Mg₂SiO₄ (Fd3̄m), -1.6% uniaxial strain along [110] / DFT-PBEsol / strain-induced change in total energy 2.460 meV/atom / applied uniaxial stress (σ > 0 for tension) -5.008 GPa
TlInP₂ (R3m), +2% biaxial strain in the (11-20) plane / MACE-MPA-0+D3(BJ) (machine-learned potential) / strain-induced change in total energy 6.606 meV/atom / average in-plane stress (σxx + σyy)/2 (tensile > 0) 2.007 GPa
nitratine (NaNO3) (R-3c), +1.5% biaxial strain in the (11-20) plane / DFT-PBE / strain-induced change in total energy 0.415 meV/atom / average in-plane stress (σxx + σyy)/2 (tensile > 0) 0.664 GPa
Cu₂NiTi₃S₈ (R3̄m), +1.6% biaxial strain in the (0001) plane / CHGNet 0.3.0 (machine-learned potential) / strain-induced change in total energy 2.579 meV/atom / average in-plane stress (σxx + σyy)/2 (tensile > 0) 1.496 GPa
MgPd3 (Cmmm), -3.6% uniaxial strain along [001], other dimensions held / DFT-PBE (remark: doubtful) / strain-induced change in total energy 12.19 meV/atom
Mg₃ZnTe₄ (P4̄3m), -1% biaxial strain in the (111) plane / PET-OMat-S+D3(BJ) (machine-learned potential) / strain-induced change in total energy 1.342 meV/atom / average in-plane stress (σxx + σyy)/2 (tensile > 0) -0.691 GPa
orthorhombic BaI₂ (Pnma), +1.5% biaxial strain in the (001) plane / MACE-MPA-0 (machine-learned potential) / strain-induced change in total energy 1.704 meV/atom / average in-plane stress (σxx + σyy)/2 (tensile > 0) 0.394 GPa
HfTi₃O₈ (C2/m), +2% biaxial strain in the (100) plane / DFT-PBEsol (remark: doubtful) / strain-induced change in total energy 8.626 meV/atom
Hf2SnGeO8 (Immm), +0.5% biaxial strain in the (100) plane / DFT-r2SCAN / strain-induced change in total energy 0.685 meV/atom / average in-plane stress (σxx + σyy)/2 (tensile > 0) 1.878 GPa
rhombohedral Sb (R3̄m), -1% biaxial strain in the (0001) plane / SevenNet-0 (machine-learned potential) / strain-induced change in total energy 1.225 meV/atom / average in-plane stress (σxx + σyy)/2 (tensile > 0) -0.620 GPa
InAlN₂ (P3m1), -0.5% uniaxial strain along [0001] / DFT-PBEsol / strain-induced change in total energy 0.300 meV/atom / applied uniaxial stress (σ > 0 for tension) -1.401 GPa
SnGe₇Si₂ (R3m), +1% biaxial strain in the (0001) plane / PET-MAD-S 1.6 (machine-learned potential) / strain-induced change in total energy 1.952 meV/atom / average in-plane stress (σxx + σyy)/2 (tensile > 0) 1.316 GPa
CaC2-type BaO₂, -0.8% biaxial strain in the (100) plane / DFT-PBEsol / strain-induced change in total energy 1.109 meV/atom / average in-plane stress (σxx + σyy)/2 (tensile > 0) -1.134 GPa
Fe (I4/mmm), +1.12% shear strain between [110] and [001] / SevenNet-0 (machine-learned potential) (remark: doubtful) / strain-induced change in total energy 0.590 meV/atom / shear stress τ 1.574 GPa
WMo₃Se₂Te₆ (Imm2), +1.5% shear strain between [001] and [100] / rVV10 / strain-induced change in total energy 0.839 meV/atom / shear stress τ 0.705 GPa
BaCaTi₂O₆ (P4mm), +2% biaxial strain in the (001) plane, other dimensions held / rigid-ion Morse (force field) (remark: doubtful: it relaxed to a cell whose proportions differ from the given one's by over 8%) / strain-induced change in total energy 10.72 meV/atom / average in-plane stress (σxx + σyy)/2 (tensile > 0) 6.695 GPa
Ti8C5 (R-3m), +1.5% biaxial strain in the (0001) plane, other dimensions held / PET-OMAD-S (machine-learned potential) / strain-induced change in total energy 6.503 meV/atom / average in-plane stress (σxx + σyy)/2 (tensile > 0) 5.580 GPa
Si₃Ge₂Sn (P3m1), +2.25% uniaxial strain along [1-100] / DFT-PBE / strain-induced change in total energy 3.761 meV/atom / applied uniaxial stress (σ > 0 for tension) 2.378 GPa
dolomite-type BaB₂TiO₆ (R3̄), +3% uniaxial strain along [0001] / DFT-PBEsol / strain-induced change in total energy 1.502 meV/atom / applied uniaxial stress (σ > 0 for tension) 1.612 GPa
monoclinic NiWO₄, -1.5% biaxial strain in the (001) plane / PET-OMat-S (machine-learned potential) / strain-induced change in total energy 4.319 meV/atom / average in-plane stress (σxx + σyy)/2 (tensile > 0) -4.219 GPa
ZrWC₂ (P6̄m2), +1.2% uniaxial strain along [1-100] / SevenNet-0 (machine-learned potential) / strain-induced change in total energy 1.180 meV/atom / applied uniaxial stress (σ > 0 for tension) 2.631 GPa
HoCoCd₂Ga₃ (P4̄m2), -3% biaxial strain in the (001) plane / MACE-MPA-0 (machine-learned potential) / strain-induced change in total energy 14.44 meV/atom / average in-plane stress (σxx + σyy)/2 (tensile > 0) -4.161 GPa
RbKCa₂F₆ (Fm3̄m), +3% uniaxial strain along [001], other dimensions held / WC / strain-induced change in total energy 5.552 meV/atom / applied uniaxial stress (σ > 0 for tension) 3.280 GPa
Nb₃VC₃Si (P3m1), -2% uniaxial strain along [1-100] / PET-OMAD-S (machine-learned potential) / strain-induced change in total energy 3.880 meV/atom / applied uniaxial stress (σ > 0 for tension) -5.346 GPa